DFT results

Formula & Space group & Theory & Optical constant k of the film at 365 nm & Film RI at 365 nm \\
\hline
Sm2CdSb4 & P-4m2 & r2SCAN, with independent particles & 2.59 & 2.83 \\
Co6 Fe1 Ga5 & Cmmm & r2SCAN, with independent particles & 1.90 & 2.18 \\
C3 N1 Zr4 & R$\bar{3}$m & r2SCAN, with independent particles & 1.76 & 2.89 \\
antiperovskite Ti3InC & Pm-3m & r2SCAN, with independent particles & 2.34 & 2.37 \\
Ge2 Si1 Sn1 & I$\bar{4}$2d & r2SCAN with the gap of HSE06, with independent particles & 2.38 & 4.33 \\
O2 Rh1 & P4$_{2}$/mnm & r2SCAN, with independent particles & 1.38 & 2.46 \\
Ge2 O7 Sc2 & P2$_{1}$/c & r2SCAN with the gap of HSE06, with independent particles & 0.00 & 1.92 \\
Ni1 O1 & Fm$\bar{3}$m & r2SCAN+U with the gap of HSE06, with independent particles & 0.00 & 2.40 \\
Ni2Mo3O8 & P63mc & r2SCAN+U with the gap of HSE06, with independent particles & 0.37 & 3.32 \\
Hf3 O8 Sr2 & P$\bar{1}$ & r2SCAN with the gap of HSE06, with independent particles & 0.00 & 2.05 \\
Ni1 Rh1 Sc4 & I422 & r2SCAN, with independent particles & 2.40 & 2.50 \\
Ag2 Cu1 Ga1 O4 & P2/m & r2SCAN+U with the gap of HSE06, with independent particles & 1.09 & 2.44 \\
Bi1 Ga1 O6 Te1 & P312 & r2SCAN with the gap of HSE06, with independent particles & 0.00 & 2.30 \\
Cu2ZnGeTe3S & Cm & r2SCAN+rVV10, with independent particles & 1.37 & 3.37 \\
Cu2 Gd1 In1 & Fm$\bar{3}$m & r2SCAN, with independent particles & 2.11 & 2.82 \\
Ge1 In1 Pt1 & F$\bar{4}$3m & r2SCAN, with independent particles & 3.15 & 2.05 \\
Ir1 Na1 O4 Y1 & Amm2 & r2SCAN, with independent particles & 0.35 & 2.41 \\
Cu1 In3 Sb2 Te2 & P$\bar{4}$m2 & r2SCAN+rVV10 with the gap of HSE06, with independent particles & 1.47 & 3.45 \\
Ga2 Sb2 Y5 & Cmce & r2SCAN+rVV10, with independent particles & 1.75 & 2.63 \\
Ca1 Fe1 La1 Mo1 O6 & Pc & r2SCAN+U with the gap of HSE06, with independent particles & 0.21 & 2.45 \\
Pd2 Ti1 & I4/mmm & r2SCAN, with independent particles & 3.82 & 3.41 \\
Mg1 P1 Rh1 & Pnma & r2SCAN+rVV10, with independent particles & 1.86 & 2.65 \\
K2NaTlO3 & P21/c & r2SCAN with the gap of HSE06, with independent particles & 0.39 & 2.12 \\
Ca3 Ni1 Sr1 & Pnma & r2SCAN, with independent particles & 1.75 & 0.75 \\
Cu2 Hg1 Nd2 & P4/mbm & r2SCAN, with independent particles & 2.60 & 2.43 \\
Mn2 O1 Ra2 Sb2 & P6$_{3}$/mmc & r2SCAN+rVV10 with the gap of HSE06, with independent particles & 1.74 & 2.70 \\
Sc6SbSe3 & P21/m & r2SCAN, with independent particles & 1.62 & 2.18 \\
double perovskite Ba$_{2}$MnO$_{6}$W & - & r2SCAN+U with the gap of HSE06, with independent particles & 0.03 & 2.37 \\
N1 Sc2 & R$\bar{3}$m & r2SCAN, with independent particles & 1.26 & 1.99 \\
L12 MgPt$_{3}$ & - & r2SCAN, with independent particles & 2.94 & 1.68 \\
Al7 Cu2 Y3 & R$\bar{3}$m & r2SCAN, with independent particles & 3.31 & 2.42 \\
LiNb2O5 & Cc & r2SCAN with the gap of HSE06, with independent particles & 0.04 & 1.86 \\